Calculated properties

crystal, symmetry, functional, result
SnSiO4(100) surface, I41md, r²SCAN, surface formation energy 1.10 J m⁻²
LaAg3Sb2S6(10-14) surface, R3, r2SCAN+rVV10, surface formation energy 0.43 J m⁻²
Ba2Sr3Ca(BO3)4, P2/m, HSE06, calculated Eg 5.35 eV
LiBeB5As, Cmce, r2SCAN+rVV10, E_form -0.26 eV/atom